DFT results

1. V single atom on defective free-standing 1H-WSe2 monolayer with one missing W atom, adsorption site on approach from below: r²SCAN+rVV10 V Bader charge 1.16 e, Hirshfeld spin moment of V 2.56 μB, total magnetic moment 1 μB, d_min(V–Se) 2.35 angstrom
2. AlH(CH3)2Cl + Rh(PF3)2 → Al(CH3)2Cl + RhH(PF3)2 reaction with all species adsorbed on Al/Rh-terminated RhAl(110): rev-vdW-DF2 (remark: this method missed its lab check; a bond is so stretched that an adsorbate may be little more than its pieces; the barrier may be far too high, as the path may not begin at the reactant's lowest pose; only an estimate, as no saddle converged) E_act vs. separately adsorbed reactants 1.42 eV